| formula | space group | case | method | result | lab value |
|---|---|---|---|---|---|
| W<sub>2</sub>IrB<sub>7</sub> | #187 | - | r2SCAN | crystallographic density D<sub>x</sub> 11.57 g cm⁻³; E<sub>compound</sub> − E<sub>competing</sub> phases 36 meV per atom; atomisation energy per atom 6.91 eV/atom; density of states at the Fermi energy 0.20 per eV per atom | - |
| NaTcH<sub>8</sub> | #38 | - | r2SCAN | theoretical VBM–CBM gap 2.32 eV | - |
| CuFeF<sub>6</sub> | #148 | - | r2SCANh | atomic volume 12.0 Å³ per atom | - |
| UCuGa | P63mc | - | r2SCAN | highest magnetic moment on any atom 2.19 μB; net magnetization 0.00 T; absolute spin polarisation at the Fermi level 0.0 %; energetic preference for ferromagnetism over the lowest-lying alternative ordering -68 meV per magnetic atom | - |
| (H<sub>3</sub>O)KSO<sub>4</sub> | #33 | - | r2SCAN+rVV10 | E<sub>form</sub> -1.49 eV/atom | - |
| URuB4 | Cmmm | - | PBE | highest magnetic moment on any atom 0.69 μB; net magnetization 0.00 T; absolute spin polarisation at the Fermi level 0.0 %; energetic preference for ferromagnetism over the lowest-lying alternative ordering -4 meV per magnetic atom | - |
| KSmO<sub>2</sub> | #166 | - | HSE06 | E<sub>form</sub> -2.73 eV/atom | - |
| RbKPb<sub>2</sub>S<sub>3</sub> | #9 | - | HSE06 | theoretical VBM–CBM gap 2.29 eV | - |
| SnClF | Pnma | - | r2SCAN+rVV10 | theoretical lowest direct bandgap 3.70 eV | - |
| KVTe<sub>2</sub> | #11 | - | PBE | E<sub>form</sub> -0.59 eV/atom | - |
| lithium azide (LiN<sub>3</sub>) | #12 | - | r2SCAN | theoretical VBM–CBM gap 4.14 eV | - |
| Ru2HfGe | Fm-3m | - | HSE06 | theoretical VBM–CBM gap 0.52 eV | - |
| Mn<sub>3</sub>Ni<sub>4</sub>Cu<sub>2</sub>Al<sub>3</sub> | #71 | - | PBE | spontaneous magnetization μ_0M_s in GGA-PBE 0.92 T | - |
| Na<sub>2</sub>Mn<sub>2</sub>Cl<sub>3</sub>F<sub>3</sub> | #155 | - | r2SCAN+U | highest magnetic moment on any atom 4.26 μB; net magnetization 0.00 T; energetic preference for ferromagnetism over the lowest-lying alternative ordering -23 meV per magnetic atom | - |
| KIrP2 | I-42d | - | r2SCAN | crystallographic density D<sub>x</sub> 4.72 g cm⁻³; E<sub>compound</sub> − E<sub>competing</sub> phases 362 meV per atom; atomisation energy per atom 4.03 eV/atom; density of states at the Fermi energy 0.67 per eV per atom | - |
| Ba8Ni2Cd7 | I4/mmm | - | r2SCAN | E<sub>form</sub> -0.20 eV/atom | - |
| LiAs<sub>2</sub>O<sub>3</sub>Cl | #8 | - | r2SCAN+rVV10 | E<sub>form</sub> -1.52 eV/atom | - |
| Li3Ni2Ga3O8 | R-3m | - | r2SCAN | net magnetic moment μ 0.00 μB/atom | - |
| CoFeVO<sub>4</sub> | #8 | - | r2SCAN | highest magnetic moment on any atom 3.70 μB; net magnetization 0.00 T; energetic preference for ferromagnetism over the lowest-lying alternative ordering -156 meV per magnetic atom | - |
| Ba<sub>2</sub>Mg<sub>14</sub>Zn<sub>3</sub> | #166 | - | r2SCAN | atomic volume 24.3 Å³ per atom | - |
| AgSrTeF | P4/nmm | - | HSE06 | theoretical VBM–CBM gap 2.22 eV | - |
| CoMn3Te4 | P-42m | - | r2SCAN+rVV10 | crystallographic density D<sub>x</sub> 5.43 g cm⁻³; E<sub>compound</sub> − E<sub>competing</sub> phases 75 meV per atom; atomisation energy per atom 3.56 eV/atom | - |
| Lu<sub>2</sub>Co<sub>11</sub>Ni<sub>6</sub> | #166 | - | r2SCAN | net magnetic moment μ 1.14 μB/atom | - |
| rock-salt CdS | Fm-3m | - | HSEsol | theoretical VBM–CBM gap 1.10 eV | CdS (phase not stated): band gap = 2.5 eV (macroscopic crystal) |
| ZrPd<sub>2</sub>Cd | #225 | (111) face | r2SCAN | electron work function 4.37 eV | - |
| BaAgAs | #194 | - | HSE06 | theoretical VBM–CBM gap 0.69 eV | - |
| Sr<sub>4</sub>P<sub>3</sub> | #220 | - | r2SCAN | net magnetic moment μ 0.00 μB/atom | - |
| barium cerium niobate (Ba<sub>2</sub>CeNbO<sub>6</sub>) | #12 | - | r2SCAN+U | crystallographic density D<sub>x</sub> 6.27 g cm⁻³; E<sub>compound</sub> − E<sub>competing</sub> phases -31 meV per atom | - |
| MnScO<sub>3</sub> | #14 | - | r2SCAN+U+rVV10 | crystallographic density D<sub>x</sub> 4.72 g cm⁻³ | MnScO3 (P63cm): density = 4350 kg/m³ |
| Cs<sub>2</sub>KFeF<sub>6</sub> | #123 | - | r2SCAN+U | crystallographic density D<sub>x</sub> 4.19 g cm⁻³; E<sub>compound</sub> − E<sub>competing</sub> phases 104 meV per atom | - |
| Ca5Ag3 | I4/mcm | - | r2SCAN | crystallographic density D<sub>x</sub> 3.68 g cm⁻³; E<sub>compound</sub> − E<sub>competing</sub> phases -5 meV per atom; atomisation energy per atom 2.64 eV/atom; density of states at the Fermi energy 0.64 per eV per atom | - |
| Cs<sub>2</sub>NaMoF<sub>6</sub> | #225 | - | PBEsol | crystallographic density D<sub>x</sub> 4.86 g cm⁻³ | - |